DFT results

optB88-vdW predicts that Ga3Ge2 (space group P4/mbm, No. 127) (lattice parameters set to Hf3Ge2 values) (remark: doubtful) has a D(E) averaged from about 0.2 eV below to about 0.2 eV above EF of 0.473 states/eV per atom.